First-principles data

At the HSE06 level, AuCaSrP (F4̄3m, #216) shows a calculated energy gap of 0.80 eV.

At the HLE17 level, AlIn₂N₃ (P3m1, #156) (under an applied pressure of 15 GPa) shows a calculated energy gap of 0.99 eV.

At the LDA level, RbKLi2Se2 (P4mm) (+3% biaxial strain in the (110) plane) shows a calculated energy gap of 2.22 eV.

At the DD-RSH-CAM level, HgMgS₂ (P3m1, #156) shows a calculated energy gap of 2.04 eV.